Sc₂InSe₄ (Cmcm) by DFT-r2SCAN => Sc phonon band center 188 cm-1, In phonon band center 71 cm-1, Se phonon band center 129 cm-1
Cd3Tl2Sb3 (C2/m) by r2SCAN+rVV10 => Cd phonon band center 85 cm-1, Tl phonon band center 40 cm-1, Sb phonon band center 103 cm-1
hexagonal molybdenum disilicide by DFT-r2SCAN => mean phonon frequency 293 cm-1, Debye temperature from the first moment of the phonon density of states 561 K, maximum phonon gap 0 cm-1, vibrational zero-point energy 54.4 meV per atom, specific heat at constant volume at 298 K 0.414 J/(g K) [lab value: MoSi2 (I4/mmm): Debye temperature 684 K]
Ba₂Zn(BO₃)₂ (R3̄m) by DFT-r2SCAN => Ba phonon band center 109 cm-1, Zn phonon band center 156 cm-1, B phonon band center 879 cm-1, O phonon band center 445 cm-1
Sr₂SnSe₃F₂ (Pnma) by DFT-r2SCAN => Sr phonon band center 115 cm-1, Sn phonon band center 146 cm-1, Se phonon band center 132 cm-1, F phonon band center 222 cm-1
La₅B₄N₉ (Pbcm) by DFT-r2SCAN => La phonon band center 129 cm-1, B phonon band center 822 cm-1, N phonon band center 516 cm-1
2H beta-gallium selenide by r2SCAN+rVV10 => Ga phonon band center 173 cm-1, Se phonon band center 155 cm-1
GaZrMoO₆ (P4₂nm) by r2SCAN+U => Ga phonon band center 214 cm-1, Zr phonon band center 203 cm-1, Mo phonon band center 251 cm-1, O phonon band center 443 cm-1
SrMn₃(P₂O₇)₂ (P2₁/c) by r2SCAN+U => Sr phonon band center 118 cm-1, Mn phonon band center 186 cm-1, P phonon band center 641 cm-1, O phonon band center 511 cm-1
KLiMnO2 (C2/m) by r2SCAN+U => K phonon band center 129 cm-1, Li phonon band center 459 cm-1, Mn phonon band center 203 cm-1, O phonon band center 351 cm-1
ilmenite-type TiSnO₃ by r2SCAN+rVV10 => Ti phonon band center 300 cm-1, Sn phonon band center 132 cm-1, O phonon band center 427 cm-1
NiZrTeO₆ (P3̄1c) by r2SCAN+U => Ni phonon band center 165 cm-1, Zr phonon band center 207 cm-1, Te phonon band center 252 cm-1, O phonon band center 462 cm-1
TaO₂I (Cmcm) by r2SCAN+rVV10 => Ta phonon band center 174 cm-1, O phonon band center 453 cm-1, I phonon band center 97 cm-1
Ca2InRhO6 (P21/c) by DFT-r2SCAN => mean phonon frequency 323 cm-1, Debye temperature from the first moment of the phonon density of states 620 K, maximum phonon gap 27 cm-1, vibrational zero-point energy 60.1 meV per atom, specific heat at constant volume at 298 K 0.507 J/(g K)
chromium monosilicide (P2₁3) by DFT-r2SCAN => Cr phonon band center 256 cm-1, Si phonon band center 299 cm-1
ZrSnTe (P4/nmm) by DFT-r2SCAN => Zr phonon band center 151 cm-1, Sn phonon band center 134 cm-1, Te phonon band center 116 cm-1
Sr₂TbRuO₆ (P2₁/c) by DFT-r2SCAN => Sr phonon band center 126 cm-1, Tb phonon band center 150 cm-1, Ru phonon band center 270 cm-1, O phonon band center 391 cm-1
SrGe₂P₂ (R3̄m) by r2SCAN+rVV10 => Sr phonon band center 124 cm-1, Ge phonon band center 131 cm-1, P phonon band center 248 cm-1
Sc2SeO6 (P321) by DFT-r2SCAN => Sc phonon band center 277 cm-1, Se phonon band center 328 cm-1, O phonon band center 470 cm-1
InNbO₃ (R3̄) by r2SCAN+rVV10 => In phonon band center 72 cm-1, Nb phonon band center 240 cm-1, O phonon band center 419 cm-1
TbRh2Ge2 (I4/mmm) by DFT-r2SCAN => Tb phonon band center 88 cm-1, Rh phonon band center 169 cm-1, Ge phonon band center 197 cm-1
GeVO₄ (Cmmm) by r2SCAN+U => Ge phonon band center 270 cm-1, V phonon band center 312 cm-1, O phonon band center 498 cm-1
SrMoSiO₅ (C2/c) by r2SCAN+U => Sr phonon band center 135 cm-1, Mo phonon band center 249 cm-1, Si phonon band center 574 cm-1, O phonon band center 461 cm-1
SbO(AsO4) (C2/c) by DFT-r2SCAN => Sb phonon band center 237 cm-1, As phonon band center 338 cm-1, O phonon band center 478 cm-1